Computed values

crystal & space group & theory & result \\
\hline
monoclinic Ba3 In3 Sn1 & No. 12 & r2SCAN & Ba 5d partial density of states at the Fermi level per eV per Ba atom 0.50; In 5s partial density of states at the Fermi level per eV per In atom 0.042; In 5p partial density of states at the Fermi level per eV per In atom 0.52; Sn 5s partial density of states at the Fermi level per eV per Sn atom 0.019; Sn 5p partial density of states at the Fermi level per eV per Sn atom 0.28 \\
monoclinic Ga1 S3 Sn1 & No. 4 & r2SCAN+rVV10 & E$_{form}$ -0.58 eV per atom \\
BaTe3O7 & P21/c & r2SCAN + SOC & SOC-induced valence-band spin splitting 0.00 meV; α (VB spin splitting) 0.00 eV Å; SOC-induced conduction-band spin splitting 0.00 meV; SOC-induced spin-splitting parameter α (conduction band) 0.00 eV Å \\
orthorhombic Ag1 In2 La1 & No. 63 & r2SCAN & Fermi-level density of states 0.56 per eV per atom \\